Simulation summary

1. InAg$_2$BS$_4$ [I-4], under biaxial strain of +2% in the (001) plane: sX-LDA theoretical lowest direct band-gap energy E$_{dir}$ 2.124 eV
2. AlCsSi [P-6m2]: r2SCAN theoretical lowest direct band-gap energy E$_{dir}$ 0.764 eV
3. AlScBi$_2$O$_6$ [R3], +1.5% (0001) biaxial strain, out-of-plane dimension fixed: HSE06 theoretical lowest direct band-gap energy E$_{dir}$ 4.209 eV
4. MgHgZn3Se5 [R3m]: r2SCANh theoretical lowest direct band-gap energy E$_{dir}$ 1.363 eV
5. HgNa$_2$SiTe$_4$ [I-42m]: HISS theoretical lowest direct band-gap energy E$_{dir}$ 1.718 eV, hole effective mass (harmonic mean over directions) 0.799 m_0, Hill-averaged shear modulus G$_H$ 4.97 GPa, VRH Young's modulus 14.05 GPa, elastic constant C$_{11}$ 34.72 GPa, elastic constant C$_{12}$ 27.17 GPa
6. AlNaAsH [P6$_3$mc], P = 9 GPa: PBE0 theoretical lowest direct band-gap energy E$_{dir}$ 4.341 eV
7. Zn$_4$KP$_2$As [P4/mmm]: HSE06 theoretical lowest direct band-gap energy E$_{dir}$ 1.037 eV
8. SnIn$_2$ZnP$_4$ [I-42m]: HISS+SOC theoretical lowest direct band-gap energy E$_{dir}$ 1.811 eV